First-principles data

With r²SCAN+rVV10//rev-vdW-DF2, we obtain for cyclo[C(CH2CH3)CH2CH2CHCH] adsorbed on Mo(110) (remark: the same calculation in rev-vdW-DF2 missed its lab check) a formation energy ΔEf with respect to gaseous CH4 and H2 of 4.91 eV.

Calculations on the self-trapped-hole peroxide state (q = +2) in a-In-Ga-Zn-O with In:Ga:Zn = 4:1:1 (within a few Å of a VBM O site (initial bond lengths: O–Zn 1.91 and 1.91 Å, O–In 2.12 Å), EF = E_CBM, vs. pristine film) with DD-PBE0 (remark: a learned potential made the glass; not checked against measurements, and a related check on crystals missed; one site in one model) yield an energy required to form the defect in charge state +2 of 3.19 eV.

Calculations on HCO adsorbed on Rh(111) already carrying 4.0 C adatoms per square nanometre (lateral cell area: 1.01 nm²) with optB88-vdW//rev-vdW-DF2 (remark: the same calculation in rev-vdW-DF2 missed its lab check on clean surfaces) yield a formation energy w.r.t. CH4(g) + H2O(g) + H2(g) of 1.39 eV.

Calculations on O at an interstitial site in low-density amorphous InGaZnO4, ρ = 4.75 g cm⁻³ (at a site where it rests at charge 0 as a peroxide ion, with O bonded to Ga at 1.84 Å, and O bonded to Zn at 1.90 Å, In at 2.18 Å, Fermi level at the conduction band minimum, against ½O2) with HSE06 (remark: a learned potential made the glass; not checked against measurements, and a related check on crystals missed; a single hole may be bound too weakly; one site in one model) yield an energy required to form the defect in charge state -1 of 0.19 eV.

With r²SCAN+rVV10//rev-vdW-DF2, we obtain for NHN adsorbed on Ru(10-11) (remark: the same calculation in rev-vdW-DF2 missed its lab check) a formation energy ΔEf with respect to gaseous NH3 and H2 of 0.49 eV.

Calculations on Al(iPr-amd)(CH3) adsorbed on Co(0001) (iPr-amd: N,N'-diisopropylacetamidinate) with optB88-vdW//rev-vdW-DF2 (remark: the same calculation in rev-vdW-DF2 missed its lab check) yield a formation energy ΔEf with respect to solid aluminum and gaseous CH4, NH3 and H2 of 4.13 eV.

With DD-PBE0, we obtain for a-In-Ga-Zn-O (In:Ga:Zn = 1:3:6) containing an Cl_i defect (at a site where it rests at charge -1 as a chloride ion, with Cl bonded to In at 2.46 Å, Zn at 2.50 Å, Zn at 2.53 Å, Zn at 2.73 Å, Fermi level at the conduction band minimum, against ½Cl2) (remark: a learned potential made the glass; not checked against measurements; one site in one model) an energy required to form the defect in charge state -1 of -1.92 eV.

With RPBE//rev-vdW-DF2, we obtain for Al(CH3CH(CH2)CH3)(Me-amd) adsorbed on Al/Ni-terminated NiAl(110) (Me-amd: N,N'-dimethylacetamidinate) (remark: the same calculation in rev-vdW-DF2 missed its lab check) a formation energy ΔEf with respect to solid aluminum and gaseous CH4, NH3 and H2 of 7.23 eV.

Calculations on AlClF* on Al/Ir-terminated IrAl(110) with r²SCAN+rVV10//rev-vdW-DF2 (remark: the same calculation in rev-vdW-DF2 missed its lab check) yield a formation energy ΔEf with respect to solid aluminum and gaseous HCl, HF and H2 of -4.68 eV.

Calculations on CHCH2CHC adsorbed on Ir(211) with r²SCAN+rVV10//rev-vdW-DF2 (remark: the same calculation in rev-vdW-DF2 missed its lab check) yield a formation energy ΔEf with respect to gaseous CH4 and H2 of 3.42 eV.

Calculations on the Ti(CH3NCH2)(N(CH3)2)Cl2 fragment on the Al3Ti(110) surface terminated by Al with rev-vdW-DF2 (remark: this method missed its lab check) yield a formation energy E_f with respect to solid titanium and gaseous CH4, NH3, HCl and H2 of -1.49 eV.

Calculations on Hf(NH)I3* on Hf/N-terminated HfN(100) with rev-vdW-DF2 (remark: this method missed its lab check; the program warned about an electronic state) yield a formation energy ΔEf with respect to solid hafnium and gaseous HI, NH3 and H2 of -9.03 eV.